Computed values

r2SCAN with spin–orbit coupling predicts that Cs8I3Br5 (space group R-3m) has a SOC-induced valence-band spin splitting of 0.00 meV, a k-linear spin-splitting coefficient of the valence band of 0.00 eV Å, a conduction band spin-splitting energy of 0.00 meV and a conduction band spin splitting parameter α<sub>c</sub> of 0.00 eV Å.